Crystal	System	Method	Remark	Energy of the saddle point relative to the starting site (without zero-point energy) [eV]
outward B diffusion at NiSi(010) (Ni/Si termination)	b < a < c setting, 1.7 B/nm², from the most stable site 2.15–4.3 Å deep to the most stable site within 2.15 Å of the surface	RPBE on rescaled rev-vdW-DF2 geometries	not checked against measurements; the saddle leads to a state with a displaced host atom; not the effective barrier, as the route passes a lower minimum that would trap the atom	0.23
diffusion of subsurface O toward the Ru(101̄0) surface	7 O adatoms per cell (10.1 per nm²), the least tightly bound one going from its lowest-energy absorbed state 2.15–4.3 Å deep to the lowest-energy one up to 2.15 Å deep, the rest staying on the surface	BEEF-vdW on rescaled rev-vdW-DF2 geometries	not checked against measurements; metastable, as a structure with another adatom moved lies lower; the saddle leads to a state with another adatom moved; not the effective barrier, as the route passes a lower minimum that would trap the atom	1.30
out-diffusion of P toward the Si/Ti-terminated C54 TiSi₂(131) surface	lattice constants a < b < c, 1.4 P per nm², outward diffusion, most stable site up to 2.15 Å deep to most stable site on the surface	BEEF-vdW on rescaled rev-vdW-DF2 geometries	not checked against measurements; a host atom moved far off its site; metastable, as a structure with a displaced host atom lies over 1 eV lower; the saddle leads to a state with a displaced host atom; not the effective barrier, as the route passes a lower minimum that would trap the atom	0.23
outward diffusion of N at the Mo/Si-terminated tetragonal MoSi₂(110) surface	least strongly bound atom of the N adlayer (5.6 nm⁻², 3 per cell), from its lowest-energy site within 2.15 Å below the surface to its lowest-energy adsorption site, other adatoms remaining on the surface	rev-vdW-DF2	not checked against measurements; metastable, as a structure with another adatom moved lies lower; the saddle leads to a state with another adatom moved; not the effective barrier, as the route passes a lower minimum that would trap the atom	0.05